DFT results

When the (100) facet of MnFeAl₂ in I4̄m2 (3.6 Å thick film) is calculated with TASK, the density of states within about 0.2 eV of the Fermi level is 0.421 states/eV per atom, the spin polarisation near the Fermi level is -0.81 % and the largest spin moment on one atom is 3.722 μB. When a cadmium substitutional on copper (site 1 of 2) in Cu₃AsSe₄ in I4̄2m (doped with 16.7% cadmium) is calculated with r2SCAN, the lattice constant a is 5.708 Å, the lattice constant c is 11.08 Å, the mean distance from the doped site to its 4 nearest neighbours is 2.656 Å and the change in volume per atom is 5.456 %. We ran HSE06 on IGZO in Cmcm and found that its computed widest gap near the Fermi level is 2.753 eV and its computed gap between filled and empty levels is 2.753 eV. In experiments on InGaZnO4 (R-3m), the band gap is 3.5 eV (single crystal). We ran HSE06 on the (11-20) surface of InCrO2 in R-3m (7.5 Å film) and found that its magnetic moment is 0.75 μB/atom. When the (001) facet of Rh₂ZnIn₅ in P4₂/m (3.6 Å thick film) is calculated with HSE03, the density of states within about 0.2 eV of the Fermi level is 0.589 states/eV per atom. We ran PET-OMat-S (machine-learned potential) on Fe₃GaAl in R3̄m and found that its volume is 13.5 Å³/atom. We ran PET-OMat-S (machine-learned potential) on a neutral missing potassium atom in KNaMg₂Bi₂ in P4mm (24-atom supercell, elemental reference states) and found that its formation energy is 1.44 eV. We ran r2SCAN+D3(BJ) on a neutral selenium-on-gallium antisite (site 1 of 4) in ordered GaTe₀.₂₅Se₀.₇₅ in P2₁/m (32 atoms/cell) and found that its mean outward shift of the defect site's first shell of neighbours is 0.235 Å and its largest shift of a host atom is 0.870 Å. We ran PBEsol on an aluminum substitutional on tin in Co₄Ga₃Sn in R3̄m (substituted fraction x = 1/4) (remark: doubtful) and found that its net spin moment of the cell is 6.032 μB. When an antimony substitutional on phosphorus (4-fold site) in Ca₂Pt₇GaP₃ in F222 (substituted fraction x = 1/12) is calculated with r2SCAN+SOC (remark: doubtful: it includes the strain energy of another functional's geometry), the substitution energy is 1.73 eV. When neutral oxygen at an interstitial site in CaSnBr₄ in C2/m (36 atoms/cell) is calculated with r2SCAN+rVV10, the largest shift of a host atom is 1.008 Å. We ran LDA on the (112̄0) facet of VB₃ in R3̄m (7.3 Å thick film) and found that its density of states within about 0.2 eV of the Fermi level is 0.328 states/eV per atom. We ran optB88-vdW on rosiaite-type lead metaantimonate and found that its shear modulus (Hill average) is 42.30 GPa, its Young's modulus (Hill average) is 110.4 GPa, its elastic constant C11 is 204.6 GPa, its elastic constant C12 is 104.3 GPa, its elastic constant C13 is 56.68 GPa and its elastic constant C33 is 94.14 GPa. When the (110) surface of HfFePtAl in F-43m (4.4 Å film) is calculated with r2SCAN (remark: doubtful), the spin polarisation near the Fermi level is -0.53 %. When uranium borocarbide in Cmcm is calculated with PBEsol+SOC, the density of states within about 0.2 eV of the Fermi level is 1.480 states/eV per atom. When a lead substitutional on indium in MnRh₂In in P4/mmm ((001)-oriented, in-plane biaxial strain of -1%, 1 of 8 sites doped) is calculated with PBEsol+DMFT, the largest lasting moment of a d shell in the paramagnet is 3.924 μB and the largest instantaneous moment of a d shell is 4.036 μB. When a sodium substitutional on indium (site 1 of 2) in indium antimonide-IV in Cmcm (substituted fraction x = 1/12) is calculated with HSE06 (remark: doubtful: it includes the strain energy of another functional's geometry), the substitution energy is -0.17 eV. When the (010) surface of Cd2ZnS2Te in Imm2 (4.2 Å film) is calculated with HSE12+SOC, the computed band gap is 2.42 eV. When the (112̄0) facet of Pd₂NiAu in R3̄m (6.9 Å thick film) is calculated with r2SCAN, the work function is 4.76 eV. We ran HISS+SOC on the (100) facet of LaCoN₃ in P1̄ (16.2 Å thick film) (remark: doubtful: it includes the strain energy of another functional's geometry) and found that its surface energy is 0.61 J/m2. We ran r2SCAN on the (112̄0) facet of Zr₂Ni₃Sn₂ in R3m (6.5 Å thick film) and found that its surface energy is 1.71 J/m2. When a (100) thin film of Mg₂Ir₃Zn₆ (roughly 9 angstroms thick, using the ordered phase's crystallographic axes) is calculated with PBEsol, the lattice constant a is 3.702 Å, the lattice constant b is 9.690 Å, the mean distance to the nearest neighbour is 2.566 Å and the height between the outermost atoms is 7.757 Å. When the (001) facet of ordered Sr₀.₈Ca₀.₂O in I4/m (10.1 Å thick film) is calculated with SCAN+rVV10, the ionization potential is 3.84 eV. When Rh₅PtNi₂ in Cm is calculated with r2SCAN, the formation energy is 0.00 eV/atom. We ran TM on the (10-11) surface of Pd3S2 in R32 (8.7 Å film) (remark: doubtful: it includes the strain energy of another functional's geometry) and found that its surface energy is 0.72 J/m2. We ran LDA on the (112̄0) facet of ordered Cs₀.₈K₀.₂H in R3̄m (6.5 Å thick film) and found that its computed band gap is 1.48 eV. We ran HSE06 on Sc substituting for Ca in orthorhombic CaVO3 in Pnma (1 in 8) (remark: doubtful: it includes the strain energy of another functional's geometry) and found that its substitution energy is -6.45 eV. When Ba₂SrAu₃In₉ in Fmm2 is calculated with PBEsol, the formation energy is -0.50 eV/atom. When Ag substituting for Au (12-fold site) in MgAu5Al in P4/mmm (1 in 20) is calculated with r2SCAN+SOC, the substitution energy is 0.21 eV. When Si substituting for Bi in Ag4BiSb in F-43m (1 in 4) is calculated with optB88-vdW, the density of states within about 0.4 eV of the Fermi level is 0.415 states/eV per atom. We ran r2SCAN on a silver substitutional on palladium in BaPd₂Cu₃ in P6/mmm (substituted fraction x = 1/12) and found that its substitution energy is 0.59 eV. We ran r2SCAN on lutetium(III) telluride in Fddd and found that its lattice constant a is 8.587 Å, its lattice constant b is 12.10 Å and its lattice constant c is 25.65 Å.